Calculated properties

Formula & Symmetry & Theory & VB1–VB2 splitting [eV] \\
\hline
C₁₄H₁₂N₂O & No. 2 & r²SCAN+rVV10 & 0.02 \\